Calculated properties

Formula & Symmetry & System & Method & Cubic-to-harmonic force ratio in percent at classical thermal displacements & Percentage contribution of four-phonon processes to the scattering of heat-carrying phonons & Coherence contribution to lattice thermal conductivity in percent \\
\hline
Ba2ScAlTe5 & Cmc21 & at 600 K & r2SCAN+rVV10 & 29 & 17 & 22 \\